DFT results

[DFT (r2SCAN)] m-hafnia, fluorine–hydrogen complex (F_O–H_i), charge -2, on the O site with 4 Hf at 2.14 to 2.25 Å, atom: Hf with 1 H at 2.02 Å, 6 O at 2.06 to 2.33 Å and 1 F at 2.31 Å, 2.0 Å from the defect: net Bader charge on Hf in the ground state = 2.44 e, shift in the QTAIM atomic charge of Hf from its value in the defect-free crystal = -0.21 e